First-principles data

| crystal | space group | method | distance between the nearest vanadium and molybdenum atoms [Å] | distance between the nearest vanadium and ruthenium atoms [Å] |
|---|---|---|---|---|
| V3MoRu2 | P4/mmm | DFT (r2SCAN) | 2.60 | 2.60 |